* oxygen adatom on the clean IrO2 (110) surface, coverage 0.83 per nm²: RPBE (remark: the same calculation in r2SCAN+rVV10 missed its lab check; the thin slab distorts) energy of adsorption, negative when adsorption is favorable -3.82 eV, adsorption energy relative to ½ O2 -0.92 eV
* the gas-phase reaction WHCl3 → WCl2 + HCl: ωB97M-V//PBE0-D3(BJ) (remark: not checked against measurements; a ground state's spin is unsure) reaction enthalpy at 298 K 272.9 kJ/mol, ΔG_r at 298 K and 1 bar 230 kJ/mol, ΔG_r at 500 K and 1 bar 200 kJ/mol, ΔG_r at 700 K and 1 bar 171 kJ/mol
* amorphous In-Ga-Zn oxide (In:Ga:Zn = 5:1:6), Ga atom (neighbours O at 1.78, 1.84, 1.84 and 1.90 Å; nearest metal Zn at 2.82 Å; 3.33 Å from the defect) at interstitial H (charge 0; as H on metal; nearest metals Zn at 1.7 Å, Zn at 1.7 Å, In at 3.0 Å, Ga at 3.3 Å and Zn at 3.7 Å): LAK on r2SCAN geometries (remark: a learned potential made the glass; the structure isn't a minimum in HSE06; the isotropic part lacks core polarization; this form is never the stable one in HSE06) a_iso for ⁶⁹Ga -22.3 MHz, principal value of A(⁶⁹Ga) with the smallest magnitude -21.6 MHz, ⁶⁹Ga hyperfine principal value (intermediate in magnitude) -22.1 MHz, principal value of A(⁶⁹Ga) with the largest magnitude -23.0 MHz
* BPSG (Si28B6P4O75 model, Si:B:P = 14:3:2), one Ar atom, at one cell's bottleneck, in a ring of 5 Si, 3 B, 2 P and 10 O atoms, centred 1.95 Å from the nearest atom of the undisturbed glass, closest contact Ar to B 2.56 Å, at the transition state: r2SCAN+rVV10 (remark: the glass is a bond-switching model) highest harmonic frequency of the guest (host atoms fixed) 240 cm-1, 2nd highest harmonic frequency of the guest (host atoms fixed) 140 cm-1
* Ta(N(CH3)2)2(NH2) adsorbed on N-terminated ε-TaN(10-11): RPBE//rev-vdW-DF2 (remark: the same calculation in rev-vdW-DF2 missed its lab check) E_f (vs. Ta(s), CH4(g), NH3(g), H2(g)) 2.37 eV
* gas-phase reaction LaCl2(NEt2) → LaCl2 + NEt2: PBE0-D3(BJ) (remark: not checked against measurements) DH_298 (bond dissociation enthalpy) 354.8 kJ/mol, entropy of reaction at 298 K and 1 bar 169 J/(mol K)
* ionizing electron–Ru(CO)2(NH3) collision in the gas phase that yields the Ru(CO)(NH3) cation, a neutral CO fragment and 2 free electrons: CCSD(T)//ωB97X-D3(BJ) (remark: not checked against measurements; a large triples correction; a ground state's spin is unsure) reaction threshold energy from thermochemistry at 0 K 8.73 eV
* gaseous tris(dimethylamido)aluminium dimer ([Al(NMe2)3]2), N atom (bonded to 2 C and 2 Al; one of 2 alike), isolated molecule: PBEsol ΔSCF on r2SCAN+rVV10 geometries (remark: its lab check passed, but lacked some of these elements) N 1s CEBE (vs. vacuum, calibrated to one measured line) 404.36 eV, ΔE_B(N 1s) relative to N bound to 3 H in NH3(g) -1.16 eV
* reaction Si(SiH3)Cl2(g) + e⁻ → Si(SiH3)Cl⁺(g) + Cl(g) + 2e⁻: r2SCAN-D4//ωB97X-D3(BJ) (remark: not checked against measurements) reaction threshold energy from thermochemistry at 0 K 11.83 eV
* amorphous GaZnO_x (Ga/Zn = 1/5), O atom (bonded to 3 Zn; to 5 Zn without the defect; 3.90 Å from the defect) at interstitial H (charge +1; as a hydroxyl; nearest metals Zn at 2.3 Å, Zn at 2.4 Å, Zn at 2.5 Å, Zn at 2.7 Å and Zn at 3.0 Å): r²SCAN (remark: not checked against measurements; a learned potential made the glass; without the cell's charged background, about 0.2 eV higher per unit of positive charge; with the core hole its sign may differ) O 1s binding energy shift in the initial-state approximation, relative to the O mean in the pristine film -0.26 eV, initial-state O 1s core-level binding energy shift relative to the same atom in the defect-free structure 0.10 eV
* wurtzite AlN (P63mc), interstitial H, charge 0, spin 1/2, about C3v symmetry, nucleus: Al with 4 N at 1.88 to 1.90 Å, 3.96 Å from the atom with the most spin, mean of 3 alike: DD-PBE0 on HSE06 geometries (remark: this charge is never the stable one; the isotropic part lacks core polarization) ²⁷Al Fermi contact coupling A_iso 28.0 MHz, ²⁷Al anisotropic hyperfine constant b (A∥ = a + 2b) 2.73 MHz
* the gas-phase reaction ZrMe3 → ZrMe2 + Me: ωB97M-V//PBE0-D3(BJ) (remark: not checked against measurements; spin-contaminated; a ground state's spin is unsure) DH_298 (bond dissociation enthalpy) 313.3 kJ/mol, ΔG_r at 298 K and 1 bar 273 kJ/mol, ΔG_r at 500 K and 1 bar 245 kJ/mol, ΔG_r at 700 K and 1 bar 217 kJ/mol
* amorphous InZnO_x (In/Zn = 1/1), O atom (bonded to 1 In and 3 Zn; 3.24 Å from the defect) at interstitial H (charge -1; as a hydroxyl; nearest metals Zn at 2.2 Å, Zn at 2.4 Å, In at 2.6 Å, In at 2.6 Å and In at 2.7 Å): r²SCAN (remark: not checked against measurements; a learned potential made the glass; metals trap two of the electrons, and in HSE06 such forms are almost never as stable as charge +1; includes a lasting rearrangement of the glass; without the cell's charged background, about 0.2 eV higher per unit of positive charge; with the core hole its sign may differ) O 1s binding energy shift in the initial-state approximation, relative to the O mean in the pristine film -0.07 eV, initial-state O 1s core-level binding energy shift relative to the same atom in the defect-free structure -0.12 eV
* the reaction BCl* → B* + Cl* on Mo(321): harmonic transition-state theory on RPBE//rev-vdW-DF2 log10 of the forward rate constant in s⁻¹ at 200 °C 12.1, log10 of the forward rate constant in s⁻¹ at 300 °C 12.1, log10 of the forward rate constant in s⁻¹ at 400 °C 12.2, log₁₀(k_−1/s⁻¹), reverse step, per site with θ = 1 for each reacting adsorbate, T = 300 °C 5.2
* L12 SnNi3, r2SCAN structure: HSE ballistic conductance per unit area across the (001) plane 0.267 ×10¹⁵ S/m², ballistic conductance per unit area across the (110) plane 0.265 ×10¹⁵ S/m², ballistic conductance per unit area across the (111) plane 0.256 ×10¹⁵ S/m²
* niobium and nitrogen co-doped monoclinic Hf0.5Zr0.5O2 (P21/c) with cation-site and anion-site dopant fractions of 12.5% and 6.25% respectively, stress-free, one quasi-random Hf14Zr14Nb4O60N4 cell: HSE06 on r2SCAN+rVV10 geometries (remark: not checked against measurements) highest occupied level relative to that of the polar Pca2_1 phase, aligned at the anions -0.12 eV, CBM position referenced to the CBM of the polar Pca21 phase, using anion alignment 0.05 eV